Simulation summary

LAK ΔSCF on r2SCAN geometries gives a W atom (bonded to 1 H at 1.87 Å and 10 W at 2.61 to 3.27 Å; bonded to the added H; in the electrode's outer plane) at H on O's site (1.8 Å into the monoclinic HfO2(010) from the electrode's outer plane) in a stack of monoclinic HfO$_{2}$(010) sandwiched between W(110) electrodes with 5.6 additional O atoms/nm² (remark: atoms' shifts narrowly missed their lab check; one small model of the interface; includes a wider rearrangement of the stack) a Fermi-level-referenced W 4f7/2 binding energy (calibrated with one measured line) of 30.75 eV and a ΔE$_{B}$(W 4f) relative to the electrode-interior average without the defect of -0.41 eV.